Computed values

compound	space group	system	theory	result
Cs2PbSnCl6	P4/mmm	+1.5% shear strain between [110] and [001]	DFT (PBE)	average nearest-neighbor distance 3.054 angstrom; shortest bond length from Pb to its first coordination sphere 2.839 angstrom; largest Pb–ligand distance in the first coordination shell 2.884 angstrom
Li2NbBiO6	R3	-2.4% uniaxial strain along [1-100], other dimensions held	DFT (PBEsol)	average nearest-neighbor distance 2.000 angstrom; shortest bond length from Bi to its first coordination sphere 2.055 angstrom; largest Bi–ligand distance in the first coordination shell 2.210 angstrom
TaTiSi2	P21/m	on the lattice of HfTiSi2	DFT (PBE)	average nearest-neighbor distance 2.541 angstrom; Ta-site bond length averaged over the 7 nearest neighbours 2.712 angstrom
TiHfS2Se2	-	sheet	DFT (PBE)	average nearest-neighbor distance 2.519 angstrom; thickness between the outermost atoms 3.260 angstrom; unit-cell edge length a 3.591 angstrom; b lattice parameter 6.233 angstrom; Hf-site bond length averaged over the 6 nearest neighbours 2.621 angstrom